Within r2SCAN, orthorhombic GdOsIr [Imma] is found to have an enthalpy of formation of -0.53 eV per atom.